Simulation summary

Ge2BiSb3Te8 in Pm, -0.75% biaxial strain in the (001) plane
functional: rev-vdW-DF2
strain energy per atom: 0.779 meV per atom
average in-plane normal stress (+ tensile, − compressive): -0.529 GPa

NbTi₃O₈ in Pmm2, orthorhombic, under biaxial strain of +1.2% in the (010) plane
functional: DFT-PBE
strain energy per atom: 2.677 meV per atom
average in-plane normal stress (+ tensile, − compressive): 2.147 GPa

hexagonal La2O3 in P-3m1, +1.6% biaxial strain in the (0001) plane
functional: PET-OMAD-S (machine-learned potential)
remark: doubtful: it relaxed to a cell whose proportions differ from the given one's by over 8%
strain energy per atom: 8.043 meV per atom
average in-plane normal stress (+ tensile, − compressive): 4.432 GPa

In5GaSb6 in C2/m, +3.6% shear strain between [010] and [001]
functional: PET-OMat-S (machine-learned potential)
strain energy per atom: 0.222 meV per atom
τ: 0.050 GPa